compound & space group & case & theory & result \\
\hline
titanium niobium silicide TiNbSi$_{2}$ & P4/mmm & - & DFT (PBE) & cell volume per atom 17 Å³ per atom \\
Zn$_{4}$S$_{3}$O & Cm & biaxial ε$_{∥}$ = -1.2%, (010) plane & PET-OMAD-S (machine-learned potential) & strain energy per atom 2.291 meV atom⁻¹; direction-averaged in-plane stress σ$_{ip}$ (positive for tension) -1.750 GPa \\
indium gallium antimonide InGaSb$_{2}$ & P3m1 & - & PET-MAD-S 1.6 (machine-learned potential) & wavenumber of the lowest-lying optical phonon at the Brillouin zone centre (negative if imaginary) 40.79 cm-1 \\
Mn3RhN & Pm-3m & +1.2% biaxial strain in the (001) plane & SevenNet-0 (machine-learned potential) & cell volume per atom 12 Å³ per atom \\
LuNaSSe & I4$_{1}$md & under uniaxial strain of +0.5% in the [110] direction & DFT (PBE) & unit-cell parameter a 5.620 Å; lattice constant c 11.70 Å; ρ 5.553 g/cm³; mean distance to the closest neighbouring atom 2.732 Å; minimum first-shell distance around S 2.656 Å; longest S bond length in the first coordination shell 2.999 Å \\
PdPt3Si4 & I4mm & - & DFT (PBE) & ρ 11.34 g/cm³; mean distance to the closest neighbouring atom 2.444 Å; unit-cell parameter a 4.856 Å; lattice constant c 9.986 Å; average of the 6 shortest interatomic distances from the Pd site 2.537 Å \\
tin silicide Sn$_{5}$Si$_{6}$ & C2/c & - & LDA (VWN) & DOS within ~0.4 eV of E$_{F}$ 0.464 states/eV per atom \\
hafnium vanadium selenide HfVSe$_{4}$ & Cmmm & under uniaxial strain of +1% in the [100] direction & DFT (PBEsol) & DOS within ~0.2 eV of E$_{F}$ 0.649 states/eV per atom; spin polarization ratio near the Fermi energy 83.31 %; largest atomic spin magnetic moment 1.180 μ_B; strain energy per atom 0.967 meV atom⁻¹; longitudinal stress in uniaxial tension (+) or compression (−) 1.115 GPa \\